Calculated properties

AlBCu2Se4 in I-4 was studied in r2SCAN, where its nearest neighbours (B–Se) equals 2.09 Å, its nearest neighbours (Cu–Se) equals 2.38 Å and its nearest neighbours (Al–Se) equals 2.40 Å. Within r2SCAN, MoO4Sn in I41md is found to have a nearest neighbours (Mo–O) of 2.01 Å and a nearest neighbours (Sn–O) of 2.04 Å.